Computed values

| compound | case | functional | remark | change in the electron barrier on polarization switching (pointing away from the electrode minus toward it) [eV] |
|---|---|---|---|---|
| a shorted capacitor of polar (Pca21) Hf0.5Zr0.5O2 (001) between W(110) electrodes | 8 cation planes thick, ordered alloy, bcc W strained to fit the film, abrupt single-domain model, polarization counted from cubic fluorite, with Ru in place of the metal of the electrode's first plane at its top interface, at the bottom electrode | LDA on r²SCAN+rVV10 geometries | the same calculation in r2SCAN+rVV10 missed its lab check; an electrode reconstructed; includes any change in the interface's bonding | -0.39 |